First-principles data

Compound & Space group & Case & Theory & Remark & Result \\
\hline
the reaction MoOI* → MoI* + O* on Mo(111) & - & - & rev-vdW-DF2 & this method puts whole depositions too far uphill & reaction energy (each species adsorbed separately) 0.25 eV \\
In-doped wurtzite GaN with In on 16.7% of cation sites & - & (0001)-oriented film at +2% biaxial strain, single Ga$_{40}$In$_8$N$_{48}$ special quasirandom structure & PBEsol & not checked against measurements & longitudinal sound speed along c at open circuit 7.19 km/s \\
scission of surface-bound SiH$_3$CH$_3$ into surface-bound CH$_3$ and SiH$_3$ on Ru(0001) & - & - & optB88-vdW//rev-vdW-DF2 & the same calculation in rev-vdW-DF2 missed its lab check; it probably has a faster way to split; only an estimate, as no saddle converged; a reactant or product has no intact minimum & energy of the transition state relative to the gas-phase reactant -1.76 eV \\
ZrO$_2$ glass & - & reaction Zr-O + NH3 → Zr-NH2 + H-O of one molecule with one Zr-O bond, one typical bond, r = 2.04 Å, θ(Zr–O–Zr) = 106°/142° to it, nearest neighbors of attacked Zr: 6 O, of leaving O: 3 Zr & PBE0-D3(BJ) on r2SCAN+rVV10 geometries & the same calculation in r2SCAN+rVV10 missed its lab check on reaction energies; a learned potential made the glass; other bonds change too; the search is unsure in glasses with a metal; the molecule splits at another bond first; the attacked bond doesn't fully break & reaction energy (from the free gas and the empty glass, negative if favourable) 1.69 eV \\
bare Ir(111) & - & surface Ir atom (bonded to H and 9 Ir, and to Si of the adsorbate; 0.2 Å above the adsorbate-free surface's top heavy atom; one of 4 alike) beside reacted Si2H6 (split into H2Si2 (on Ir) and 4 × H (on Ir)), coverage 0.98 per nm² & r2SCAN ΔSCF on r2SCAN+rVV10 geometries & its lab check passed, but had no case like this; other products may be lower & core-level Ir 4f7/2 binding energy (from the Fermi level, calibrated to one measured line) 60.76 eV; core-level Ir 4f7/2 binding-energy shift (relative to the substrate's own line) -0.05 eV; initial-state part of the Ir 4f7/2 shift (relative to the substrate's own line) -0.33 eV; final-state (screening) part of the Ir 4f7/2 shift (relative to the substrate's own line) 0.28 eV \\
B-doped wurtzite AlN with B on 12.5% of cation sites & - & zero stress, single Al$_{42}$B$_6$N$_{48}$ SQS, lowest-energy unconstrained switching path found, 48 f.u. reversed & LDA & not checked against measurements & switching barrier 82.7 meV per formula unit \\
Y in place of Zr at the 180° domain wall on (100) in polar orthorhombic (Pca21) ZrO2 & - & with the tetragonal pattern kept and the polar layers in register, charge -1, defect at (0, 0, 0) of the non-polar parent's cell, one defect per 51 Å² of wall, wall moving with oxygen staying in its cation tetrahedron & PBEsol on r2SCAN+rVV10 geometries & not checked against measurements; the fixed cell favours places midway through a step; depends on the cell's width; uncorrected for its images' field, which can attract the wall & barrier for the wall to step through the defect (easier direction) 0.037 eV; barrier for the wall to step through the defect (harder direction) 0.043 eV; highest overall climb for the wall to pass the defect (easier direction) 0.253 eV; highest overall climb for the wall to pass the defect (harder direction) 0.257 eV \\
wurtzite GaN & P63mc & Zn on Ga's site, net spin 1 μB at charge 0 and 0 μB at charge -1 & HSE06 & such barriers missed their lab check, and real ones can be far lower & classical capture barrier from the configuration-coordinate curves (electron capture at charge 0) 1.65 eV \\
clean rutile TiO$_2$(110) surface & - & N atom (in C2H6N; bonded to 2 C, and to Ti of the surface) of the adsorbed product of the step Hf(NMe2)4 → Hf(NMe2)3* + NMe2*, surface coverage 0.87 nm⁻² & HSE06 ΔSCF on r2SCAN+rVV10 geometries & not checked against measurements; the product may have lower forms & core-level N 1s binding-energy shift (relative to N bonded to 2 C and Hf in gaseous Hf(NMe2)4) 0.63 eV \\
bare amorphous InGaZnO4 & - & C atom (in C5H5; bonded to H and 2 C, and to In of the surface) of reacted MgCp2 (split into C5H5Mg (on O and Zn) and C5H5 (on In)), coverage 0.86 per nm² & r2SCAN ΔSCF on r2SCAN+rVV10 geometries & its lab check passed, but had no case like this; one small patch, and a learned potential made the glass; other products may be lower & core-level C 1s binding energy (from the vacuum level of the adsorbate-free surface, calibrated to one measured line) 289.78 eV \\
c-Si & - & gold at a substitutional site next to a silicon interstitial, charge state -1, C_3v symmetry & HSE06 at r2SCAN's lattice & - & bond length Si-Au (at the defect, 64-site cell, one k-point) 2.326 Å \\
SiHF(a) → SiH(a) + F(a) on the Si-terminated (112) face of the tetragonal polymorph of MoSi$_2$ & - & - & rev-vdW-DF2 & not checked against measurements; the surface itself rearranges & reaction energy (each species adsorbed separately) -0.34 eV \\
hexagonal wurtzite Al$_{0.75}$Y$_{0.25}$N(0001) slab between the Ta-terminated (111) surfaces of two TaN electrodes shorted together & - & 8 cation layers, ordered alloy whose minority cations form zigzag chains, rocksalt TaN pseudomorphic to the film, single ferroelectric domain, abrupt junctions & LDA on r2SCAN+rVV10 geometries & the same calculation in r2SCAN+rVV10 missed its lab check; the electrode is strained by up to 7.8%; an electrode reconstructed; includes any change in the interface's bonding & change in the electron barrier on polarization switching (pointing away from the electrode minus toward it) -0.38 eV \\
SiZr$_2$ & #140 & structure optimized with r2SCAN & LAK & - & product ρλ of resistivity and mean free path (constant mean free path, along a) 30.0 ×10⁻¹⁶ Ω m²; product ρλ of resistivity and mean free path (constant mean free path, along c) 12.0 ×10⁻¹⁶ Ω m²; product ρλ of resistivity and mean free path (constant mean free path, from the conductivity's mean over directions) 20.0 ×10⁻¹⁶ Ω m² \\
a free-standing (001) film of 2 cation layers cut from α-PbO2-type (Pbcn) GeO2 & - & indexed on a 4.3 × 5.3 × 4.8 Å cell, bare & r2SCAN+rVV10 & not checked against measurements & energy of the crystal that it was cut from relative to the bulk rutile (P42/mnm) phase 99.7 meV per cation \\
bare Cu(111) & - & one impact of a neutral 15 eV Ar atom, incident along the normal, on a line that passes 0.71 Å from Cu at the top and 1.90 Å from Cu at the top, slab at 0 K, depths below the host's highest atom, negative above it & r2SCAN molecular dynamics & one trajectory, not a mean & depth of the projectile (at 53 fs) -1.17 Å; depth of the projectile (at 70.6 fs) -1.59 Å; depth of the projectile (at 86.8 fs) -2.14 Å; depth of the projectile (at 102.3 fs) -2.70 Å; depth of the projectile (at 117.5 fs) -3.27 Å; depth of the projectile (at 132.7 fs) -3.83 Å \\
amorphous In-Ga-Zn oxide (In:Ga:Zn = 2:1:3) & - & O atom (bonded to 3 In and 1 Zn; 3.68 Å from the defect) at an O vacancy holding one H (charge +1; as H on metal; the missing O was bonded to 1 In, 2 Ga and 1 Zn; nearest metals Ga at 1.8 Å, Zn at 2.0 Å, Ga at 2.3 Å, In at 2.6 Å and In at 3.3 Å) & r2SCAN & such values missed their lab check; a learned potential made the glass & quadrupole coupling C_Q of ¹⁷O 2.86 MHz; field-gradient asymmetry η 0.28 \\
gas-phase reaction SiF3(NiPr2) → SiF3 + NiPr2 & - & - & a collision-limit estimate on CCSD(T)//PBE0-D3(BJ) & not checked against measurements & log10 of an upper bound on the high-pressure rate constant in s⁻¹ (200 °C) -28.8; log10 of an upper bound on the high-pressure rate constant in s⁻¹ (300 °C) -20.3; log10 of an upper bound on the high-pressure rate constant in s⁻¹ (400 °C) -14.4 \\
GaAs:Ge (F-43m, N_Ge = 3.4×10²⁰ cm⁻³, 1.56% of As sites) & - & neutral dopants in a periodic supercell, undoped r2SCAN lattice parameters, without SOC & TASK on r2SCAN geometries & not checked against measurements & calculated band gap of the undoped host 1.543 eV \\
reaction in water in which peracetic acid oxidizes the Si–Si bond of Si(SiH$_3$)(OH)$_2$–SiH$_3$ (a molecular model of silicon) & - & extra explicit H2O: 3, etchant: 1 mol/L, reaction type: multistep oxidation & PBE0-D3(BJ)/SMD//B3LYP-D4 & this method missed its lab check & Gibbs energy barrier at 25 °C (largest rise from the reactants or any minimum reached first) 70.4 kJ/mol; log10 of the Eyring rate per bond in s⁻¹ (25 °C, 1 mol/L of etchant) 0.5 \\
gaseous Si(OH)(OMe)2 & - & name: hydroxodimethoxosilicon & ωB97M-V without VV10//ωB97X-D3(BJ) & not checked against measurements & mean static electronic polarizability 10.2 Å³ \\
interstitial H near the interface of amorphous HfO2 on monolayer WSe2 & - & 0.3 Å into the monolayer WSe2 from interface 1, bonded to 1 O at charge +1, bonded to 1 Hf at charge -1 & HISS & one site in one model; one charge is only metastable; its depth differs with its charge; the same calculation in HSE06 missed its lab check & transition level above valence band of monolayer WSe2 (+1/0) 2.92 eV; transition level above valence band of monolayer WSe2 (0/-1) -0.10 eV \\
*SiI$_2$CH$_2$CHCH$_2$ → *SiICH$_2$CHCH$_2$ + *I on NiSi$_2$(111) (Si-terminated) & - & - & r2SCAN+rVV10//rev-vdW-DF2 & not checked against measurements & reaction energy (each species adsorbed separately) -0.38 eV \\
4H-CSi & - & boron at the silicon position next to the hydrogen interstitial, 4H polytype, charge -1, spin 1/2, on the hexagonal site of Si, about C3v symmetry, nucleus: C with 4 Si at 1.88 to 1.91 Å, 4.33 Å from the atom with the most spin, mean of 3 alike & HSE06 & - & isotropic ¹³C hyperfine coupling a 28.2 MHz; axial ¹³C hyperfine coupling b (A∥ = a + 2b) 1.40 MHz; net spin on the atom (in its Voronoi cell) 0.017 electrons; net s spin on the atom (in its PAW sphere) 0.004 electrons; net p spin on the atom (in its PAW sphere) 0.008 electrons \\
amorphous SiO$_2$ with 4.1 OH/nm² & - & reaction [C2H3O2]* + Hf(MeCp)2Me(OMe) → Me* + [C2H3O2]Hf(MeCp)2(OMe) (Hf(MeCp)2Me(OMe) = methoxo(methyl)bis(methylcyclopentadienyl)hafnium) at a full inhibitor layer of acetic acid (bound by AcOH + OH* → C2H3O2* + H2O; 3.4 per nm²), less one molecule per cell,, slab cell with a surface area of 1.45 nm² & r2SCAN+rVV10 & an unconfirmed saddle; one patch of a glass that a learned potential made; the slab has a lower form & reacting Hf-O distance at the transition state 3.73 Å; reacting C-Si distance at the transition state 2.48 Å; reacting Hf-C distance at the transition state 2.43 Å; reacting O-Si distance at the transition state 1.69 Å \\
Mo(NH$_3$)Br(ad) → Mo(NH$_2$)Br(ad) + H(ad) on β-Mo$_2$N(001) (Mo/N-terminated) & - & - & harmonic transition-state theory on rev-vdW-DF2 & this method missed its lab check on barriers; the program warned about an electronic state & log10 of the backward rate constant in s⁻¹ (300 °C, per site at unit coverages) -1.9 \\
Ni$_2$Si & #62 & tungsten at the nickel position, 4c Ni position, closest atom Si at 2.29 Å & r2SCAN + defect scattering theory & not checked against measurements & residual resistivity in the dilute limit (averaged over directions) 35.2 μΩ cm per at.%; residual resistivity in the dilute limit (along a) 29.0 μΩ cm per at.%; residual resistivity in the dilute limit (along b) 36.0 μΩ cm per at.%; residual resistivity in the dilute limit (along c) 40.4 μΩ cm per at.% \\
SnF⁻ formation by electron attachment to gas-phase SnFBr with loss of a neutral bromine atom & - & - & B2GP-PLYP-D3(BJ)//ωB97X-D3(BJ) & not checked against measurements & thermochemical threshold energy at 0 K 2.44 eV \\
P21/c ZrO$_2$ with 3.12% of the cations replaced by In and 3.12% by Ta & - & no applied stress, one SQS realization with cell contents Zr$_{30}$InTaO$_{64}$ & r2SCAN+rVV10 & not checked against measurements & mean optical permittivity 4.90 \\
gaseous SiMe2(NC4H8) & - & name: dimethyl(pyrrolidino)silicon & binary-encounter-Bethe (BEB) theory on Hartree-Fock orbitals with an ωB97M-V threshold & not checked against measurements & peak total electron-impact ionization cross section 21.3 Å²; electron energy at the peak of the ionization cross section 72 eV \\
interstitial O at the asymmetric 35.4° grain boundary (1 -4 1)/(-11 -4 5) (Σ27) in fcc Rh & - & site ranked 3 of 146 from the most stable by a learned potential, 1.09 solute atoms per nm² & r2SCAN & not checked against measurements & segregation energy from its most stable site in bulk Rh (negative if bound) -2.10 eV \\
electron-impact fragmentation of Ru(CO)(N$_2$) gas into the anion Ru(CO)⁻ and the cation N$_2$⁺ & - & - & r2SCAN-D4//ωB97X-D3(BJ) & not checked against measurements & thermochemical threshold energy at 0 K 15.45 eV \\